wurtzite AlN with Li on 4.17% of the cation sites and V on 4.17% of the cation sites (stress-free, one quasi-random Al44Li2V2N48 cell, single domain) was studied in r²SCAN (remark: not checked against measurements), where its piezoelectric constant e33 equals 1.56 C/m², its piezoelectric constant e31 equals -0.55 C/m², its piezoelectric constant e15 equals -0.25 C/m² and its piezoelectric constant e31,f of a clamped film equals -1.03 C/m².
polar orthorhombic (Pca21) ZrO2 with Y on 12.5% of the cation sites and compensating vacancies on 3.12% of the O sites ((111) film at +2% biaxial strain, one quasi-random Zr28Y4O62 cell, single domain, axis 1 the long one and 3 along the polarization as counted from fluorite) was studied in r²SCAN (remark: not checked against measurements; the polar phase is strongly distorted; a more distorted form of the stress-free polar phase is lower; functionals disagree widely), where its piezoelectric constant e33 equals -0.65 C/m².
Within LDA, polar orthorhombic ZrO2 whose cation sites are 3.12% Al and 3.12% Sc, with 1.56% of the O sites vacant to compensate (stress-free, one quasi-random Zr30AlScO63 cell, single domain, axis 1 the long one and 3 along the polarization as counted from fluorite) (remark: not checked against measurements) is found to have a piezoelectric constant e33 of -1.49 C/m², a piezoelectric constant e31 of -0.73 C/m², a piezoelectric constant e32 of -1.50 C/m², a piezoelectric constant e15 of -0.14 C/m² and a piezoelectric constant e24 of 0.85 C/m².
w-Al0.83Sc0.17N:Ga with Ga at 8.33% of cation sites (stress-free, one quasi-random Al36Sc8Ga4N48 cell, single domain) was studied in LDA (remark: not checked against measurements), where its piezoelectric constant e33 equals 2.03 C/m², its piezoelectric constant e31 equals -0.72 C/m², its piezoelectric constant e15 equals -0.33 C/m² and its piezoelectric constant e31,f of a clamped film equals -1.67 C/m².